[r²SCAN+rVV10 and r²SCAN] Bi₂Sr₂Te₅ in P-3m1: hole Fröhlich parameter α_h = 1.26, h⁺ polaron binding energy = 19 meV, polaron mass for holes = 0.81 m_e
[r²SCAN+U] NiV3O8 in P1: root-mean-square displacement of nickel atoms along a at 298 K = 0.064 Å, root mean square displacement (RMSD) of Ni along the crystallographic b axis at 298 K = 0.068 Å, u_rms,∥c(Ni, 298 K) = 0.067 Å, root-mean-square displacement of vanadium atoms along a at 298 K = 0.070 Å, root mean square displacement (RMSD) of V along the crystallographic b axis at 298 K = 0.063 Å, u_rms,∥c(V, 298 K) = 0.066 Å
[r²SCAN+U] Cu₃Fe₄LaO₁₂ in Im-3, at a temperature of 300 K: frequency below which phonons contribute 50% of κ_L = 66 cm-1, frequency below which phonons contribute 90% of κ_L = 183 cm-1
[r²SCAN+rVV10] SrMgSb2 in Pnma: η of the EFG at Mg = 0.56
[r²SCAN] MoO₆SnSr₂ in P2₁/c: volume magnetization μ_0M = 0.18 T
[r²SCAN] BiNi₂Sc₅ in I4/mcm: mean net atomic charge of Sc from Bader analysis = 1.34 e, mean net atomic charge of Ni from Bader analysis = -2.29 e, mean net atomic charge of Bi from Bader analysis = -2.11 e
[HSE06 + SOC] Mg4B6O12S in I-43m, holes: Seebeck coefficient S at T = 600 K and doping concentration 1e+18 cm⁻³ = 795 μV/K, Seebeck coefficient S at T = 600 K and doping concentration 1e+19 cm⁻³ = 596 μV/K, Seebeck coefficient S at T = 600 K and doping concentration 1e+20 cm⁻³ = 398 μV/K, Seebeck coefficient S at T = 600 K and doping concentration 1e+21 cm⁻³ = 204 μV/K
[r²SCAN+rVV10] Ba5PtSb2 in Pnma: V_zz(Pt) = -29.5 ×10²¹ V/m², η of the EFG at Pt = 0.24, V_zz(Sb) = 5.34 ×10²¹ V/m², η of the EFG at Sb = 0.17, magnitude of C_Q(Sb) = 70.1 MHz, highest ν_NQR(Sb) = 20.9 MHz